DFT results

RPBE gives N at the Σ5 (310)[001] symmetric tilt grain boundary in fcc Cu (1.24 solute atoms per nm²) (remark: the same calculation in r2SCAN missed its lab check) a strongest-binding-site segregation energy, relative to the most stable site in bulk Cu (negative if bound) of -0.70 eV.